First-principles data

Calculations on intermetallic V5Cr3 (R32, No. 155) with LDA (remark: doubtful: it includes the strain energy of another functional's geometry) yield a mixing energy relative to Cr and V in the Pm-3n structure of -6.044 meV per atom.